formula	symmetry	theory	calculated band-gap energy [eV]	observed
ThCr2Si2-type LaCo$_{2}$P$_{2}$	I4/mmm	DFT-r2SCAN	0.00	band gap 0 eV (a metal, no gap)